Calculations on I-42d MgGeP2(110) on P63/mmc InGaO3(10-12) with r2SCAN+rVV10 yield a work of separation of 1.55 J/m², a shortest distance across of 1.58 Å and an interface dipole of -0.616 eV. With r2SCAN+rVV10, we obtain for tetragonal TiAlN2 (001) [rock salt (100)] on cubic ScAuSn (100) (remark: this method failed a lab check: work of separation) a work of separation of 1.71 J/m². Calculations on Fm-3m Ag(100) on Cmc21 Mg2PN3(100) with r2SCAN+rVV10 (remark: this method failed a lab check: work of separation) yield a work of separation of 1.01 J/m². With r2SCAN+rVV10, we obtain for cubic CsCl (110) on tetragonal PtS (101) a work of separation of 0.471 J/m², a shortest distance across of 2.56 Å and an interface dipole of -1.84 eV. With r2SCAN+rVV10, we obtain for tetragonal AgGaS2 (101) on cubic GaSb (110) a work of separation of 0.716 J/m², a shortest distance across of 2.36 Å and an interface dipole of 0.328 eV. Calculations on hexagonal Hf (10-11) on orthorhombic LaInO3 (100) with r2SCAN+rVV10 (remark: this method failed a lab check: work of separation) yield a work of separation of 3.78 J/m². With r2SCAN+rVV10, we obtain for D88 Ti5Si3 (0001) on hexagonal Tc (0001) a work of separation of 4.85 J/m², a shortest distance across of 2.50 Å and a contact potential of -0.342 eV. Calculations on F-43m CuBr(110) on Fdd2 Sr3As4(010) with r2SCAN+rVV10 yield a work of separation of 0.742 J/m², a shortest distance across of 2.26 Å and an interface dipole of 1.21 eV. With r2SCAN+rVV10, we obtain for face-centered cubic Pt (100) on β-BeO2H2 (001) (remark: this method failed a lab check: work of separation) a work of separation of 0.677 J/m². With r2SCAN+rVV10, we obtain for D88 Ti5Si3 (10-11) on tetragonal FePd (100) a work of separation of 3.70 J/m², a shortest distance across of 2.35 Å and a contact potential of -0.202 eV. With r2SCAN+rVV10, we obtain for hexagonal Be (0001) on α-Bi2Ti4O11 (201) (remark: this method failed a lab check: work of separation) a work of separation of 1.31 J/m². With r2SCAN+rVV10, we obtain for orthorhombic PbBi2S4 (001) on tetragonal CuInSe2 (110) a work of separation of 0.460 J/m², a shortest distance across of 2.30 Å and an interface dipole of -0.0627 eV. With r2SCAN+rVV10, we obtain for Fm-3m NaBr(100) on F-43m ZnTe(110) a work of separation of 0.232 J/m², a shortest distance across of 2.76 Å and an interface dipole of -0.738 eV. With r2SCAN+rVV10, we obtain for P63/mmc Ta3AlC2(0001) on Fm-3m Al(111) a work of separation of 3.85 J/m², a shortest distance across of 2.67 Å and a contact potential of 0.905 eV. Calculations on P21/c La2SiO5(100) on Fm-3m HfO2(110) with r2SCAN+rVV10 yield a work of separation of 1.41 J/m², a shortest distance across of 2.06 Å and an interface dipole of -0.757 eV. Calculations on bcc Cr (111) on α-BaCu2Se2 (101) with r2SCAN+rVV10 (remark: this method failed a lab check: work of separation) yield a work of separation of 2.00 J/m².